Task: estimate the scalar-relativistic Hartree-Fock result for an isolated pair of neutral La and Re atoms (lowest electronic state found, relative to the separate atoms) (remark: not checked against measurements).
Answer: interaction energy ΔE_int at 0.4 Å 8857.0 eV, interaction energy ΔE_int at 0.45 Å 6146.9 eV, interaction energy ΔE_int at 0.5 Å 4421.4 eV, interaction energy ΔE_int at 0.6 Å 2438.7 eV, interaction energy ΔE_int at 0.7 Å 1402.5 eV and interaction energy ΔE_int at 0.8 Å 837.2 eV

Q: What does harmonic transition-state theory on r2SCAN+rVV10//rev-vdW-DF2 give for the reaction RhCl(CO)2* + H* → Rh(CO)2* + HCl* on Si-terminated MnP-type RhSi(011) (axes b < a < c) precovered with 12.6 H per nm² (supercell area of 1.58 nm²) (remark: the same calculation in rev-vdW-DF2 missed its lab check on clean surfaces' barriers; the layer rearranges into a higher form than its reference, and a lower one may exist; it may split as it lands; may be too fast, as any rise to the separated fragments isn't counted)?
A: The common logarithm of the rate constant of the forward reaction in s⁻¹ per site, at 200 °C and unit coverages is -2.0, the common logarithm of the rate constant of the forward reaction in s⁻¹ per site, at 300 °C and unit coverages is 0.7 and the common logarithm of the rate constant of the forward reaction in s⁻¹ per site, at 400 °C and unit coverages is 2.6.

Q: What does non-spin-polarized r2SCAN+rVV10//rev-vdW-DF2 give for the reaction PH3* → PH2* + H* on Mo5Si3(110) (remark: the same calculation in rev-vdW-DF2 missed its lab check; these minima needn't be the lowest)?
A: The activation barrier of the forward step, referenced to the local minimum just before the saddle point is 0.036 eV and the reverse barrier height measured from the first local minimum past the saddle point is 0.229 eV.

Task: estimate the r²SCAN result for an O atom (bonded to 2 Ga and 1 Zn; 3.04 Å from the defect) at interstitial H (charge -1; as H on metal; nearest metals Zn at 1.7 Å, Zn at 1.7 Å, Zn at 3.2 Å, Ga at 3.3 Å and Ga at 3.3 Å) in amorphous Ga-Zn oxide (Ga:Zn = 1:1) (remark: not checked against measurements; a learned potential made the glass; usually not the lowest form at this charge; without the cell's charged background, about 0.2 eV higher per unit of positive charge; with the core hole its sign may differ).
Answer: initial-state ΔBE(O 1s) vs. the O mean in the defect-free film 0.19 eV and defect-induced initial-state shift in the O 1s binding energy of the same atom -0.01 eV

Task: estimate the HSE06 on r2SCAN geometries result for the recoil ejection of F from the surface of AlN(0001) with three F for every four top Al atoms (1.00 nm² slab at 0 K, F launched along the outward normal from 0.49 Å below the top atom, 2 bonds to substrate Al) (remark: not checked against measurements).
Answer: neutral F removal energy at frozen geometry 6.93 eV

Q: What does PBE0-D3(BJ)//ωB97X-D3(BJ) give for the gas-phase dissociative ionization e⁻ + Nb(O)HEt2 → Nb(O)HEt + C2H5⁺ + 2 e⁻ (remark: not checked against measurements)?
A: The 0 K thermochemical limit for the reaction is 10.92 eV.

Task: estimate the r²SCAN result for the bound Cl–vacancy pair, with the vacancy on the N site, in tantalum nitride (TaN) [P-6m2] (Cl adjacent to 6 Ta and 8 N).
Answer: lowest of the three local vibrational mode energies of Cl (host atoms fixed) 55 meV, intermediate ħω of the three localized Cl modes in a rigid host lattice 55 meV and ħω_max of the three Cl modes (fixed host) 56 meV

Task: estimate the harmonic transition-state theory on rev-vdW-DF2 result for the reaction Si2Cl6* → SiCl2SiCl3* + Cl* on Co/Si-terminated CoSi(100) precovered with 1.3 iPr-amd per nm² (1.56 nm² cell, iPr-amd: N,N'-diisopropylacetamidinate) (remark: this method missed its lab check on clean surfaces' barriers; may be too fast, as any rise to the separated fragments isn't counted).
Answer: 200 °C forward rate constant, log10(k/s⁻¹) 11.8, 300 °C forward rate constant, log10(k/s⁻¹) 12.0, 400 °C forward rate constant, log10(k/s⁻¹) 12.1 and log10(reaction probability per collision from the gas) at 300 °C, site blocking by the layer ignored 0.0

Q: What does optB86b-vdW on r2SCAN geometries give for Mn hopping between interstitial positions in trimolybdenum silicide (Mo3Si) [Pm-3n]?
A: The Mn magnetic moment at the saddle point is 0 μ_B.

Q: What does binary-encounter-Bethe (BEB) theory on G0W0 levels//ωB97X-D3(BJ) give for gaseous MoCl5(NMe3) (name: pentachloro(trimethylamine)molybdenum) (remark: not checked against measurements)?
A: The maximum total electron-impact ionization cross section is 34.3 Å² and the E(σ_max) for electron-impact ionization is 70 eV.

Task: estimate the rev-vdW-DF2//r2SCAN+rVV10 result for the reaction WCl5 → WCl4* + Cl* (dissociative adsorption) on adsorbate-free Pd(111) (1.05 nm² supercell) (remark: not checked against measurements; its electronic state is in doubt).
Answer: pre-reaction adsorption energy, negative when bound -3.03 eV, E(product) − E(separated reactants) -2.95 eV and reaction energy for the lowest-energy site found, from separated reactants to product -3.44 eV

Q: What does PBEsol on rescaled r2SCAN geometries give for the point defect Ar(i) in hafnium nitride (HfN) [Fm-3m] (ground-state configuration, Ar kicks out N and occupies its site, 4 N + 6 Hf neighbours, host N off lattice sites, μ_Ar from Ar(g)) (remark: not checked against measurements; the small cell strains the interstitial, raising its energy)?
A: The heat of solution without zero-point correction is 13.54 eV and the ΔE_sol (with r2SCAN ZPE correction) is 13.61 eV.

Q: What does ωB97M-V/SMD//B3LYP-D4 with no outer waters give for aqueous [Ge(C9H6NO)(OH)5]²⁻ (octahedral, singlet, ligand bound by 1 phenolic O; ligand, in any protonation state: 8-hydroxyquinolinate)?
A: The IAO charge on Ge is 1.63 e, the intrinsic atomic orbital charge on the 8-hydroxyquinolinate ligand is -0.62 e, the average IAO charge per hydroxide ligand is -0.60 e and the net atomic charge of the most positive H from IAO population analysis is 0.371 e.

Task: estimate the r2SCAN-D4//rev-vdW-DF2 result for solid Gd(hmds)(C10H9)2 (C10H9 has SMILES Cc1cc2cccc[c-]2c1) (P21/c phase, molecular solid, 4 formula units in each primitive cell) (remark: the same calculation in rev-vdW-DF2 missed its lab check on differences between like compounds).
Answer: energy of sublimation in the static-lattice approximation 132.0 kJ mol⁻¹, Δ_subH at 298 K (approximated by static Δ_subE − 2RT) 127.0 kJ mol⁻¹ and D4 term of the sublimation energy excluding zero-point and thermal effects 97.7 kJ mol⁻¹

Task: estimate the rev-vdW-DF2 result for Fe_2 cluster on the bare buckled-dimer Ge(100) surface in its p(2×2) cell (lowest-energy configuration found, surface reaction allowed) (remark: the same calculation in r2SCAN+rVV10 missed its lab check; may include a change of the surface itself; an atom lies within the surface; includes the cost of raising sunken adatoms to the surface; it reacts with the surface, and a lower structure may well be missing).
Answer: energy gain per atom on clustering of isolated adatoms (positive if clustering is favourable) -0.35 eV

Task: estimate the LDA on PBEsol geometries result for Pd randomly substituted for Ni in nickel monosilicide (NiSi) [Pnma] (6% of Ni sites, equivalent to 3.1 per 100 total lattice sites).
Answer: g(E_F), electronic density of states per atom at the Fermi level 0.27 states/(eV atom)